DFT results

compound; symmetry; case; method; remark; result
CoNi₂Cl₅Br; Cm, no. 8; -; rev-vdW-DF2; -; computed bandgap 0.3 eV
LaNi2P2; I4/mmm; (100) surface, 6.0 Å film; DFT-LDA; -; workfunction 4.0 eV
cinnabar CdTe; P3₁21, no. 152; (101̄0) face, thickness t = 5.2 Å; DFT (PBE); doubtful: it includes the strain energy of another functional's geometry; surface energy 0.2 J/m²
ordered TiSi₀.₈₇₅Ge₀.₁₂₅; C2/m, no. 12; neutral H at an interstitial site (Hᵢ), pure-element reservoirs, 32-atom supercell; SevenNet-l3i5 (machine-learned potential); doubtful: it relaxed to a cell whose proportions differ from the given one's by over 8%; E_form -0.6 eV
HfS₃; P2₁/m, no. 11; isolated sheet, 1L nanosheet; r2SCAN meta-GGA; -; electron affinity χ 4.8 eV
hexagonal close-packed Pb; -; (0001) face, thickness t = 17.5 Å; DFT (PBEsol); -; mean density of states in a window of roughly ±0.2 eV centred on E_F 0.504 states/eV per atom
ordered Al₀.₇₅In₀.₂₅As; P4̄3m, no. 215; -; r2SCAN meta-GGA; doubtful: it includes the strain energy of another functional's geometry; E_form -0.6 eV atom⁻¹
WMoN2; P3m1; -; SevenNet-0 (machine-learned potential); without LO-TO splitting; highest Γ-point phonon frequency 672 cm-1
ordered Si₁.₅Ge₀.₅C; C222₁, no. 20; (1 1 0) face, thickness t = 9.1 Å; HSE06@PBE; -; computed direct gap E_g,dir 1.313 eV
CoPd; C2/m, no. 12; -; MACE-MPA-0 (machine-learned potential); -; E_form 0.1 eV atom⁻¹
ZnIn₂S₄; P6₃mc, no. 186; Cu-on-Zn substitution (Cu_Zn), site fraction 1/6; PBE+D3(BJ); -; substitution energy 1.8 eV
L12 PdCu₃; -; (1 1 1) face, thickness t = 6.4 Å; SevenNet-l3i5 (machine-learned potential); -; surface energy 1.2 J/m²
ordered Cd₀.₅Zn₀.₅Te; R3m, no. 160; (112̄0) face, thickness t = 4.4 Å; RPBE; -; ionization energy 5.2 eV
ZnSnO3; R32; neutral Sn vacancy, 40-atom cell; DFT-LDA; -; "cell spin magnetic moment 0.000 Bohr magnetons; maximum local spin moment 0.000 Bohr magnetons"
HfSn3S8; R-3m; -; r2SCAN meta-GGA; -; "computed largest eigenvalue gap in the neighborhood of the Fermi level 1.061 eV; computed E_LUMO − E_HOMO 1.061 eV"
IrPtSi₂; Pmc2₁, no. 26; (0 1 0) face, thickness t = 12.2 Å; DFT (PBE); -; "average nearest-neighbour interatomic distance 2.394 Å; film thickness (nucleus to nucleus) 10.91 Å; minimum atomic pair distance r_min 2.351 Å"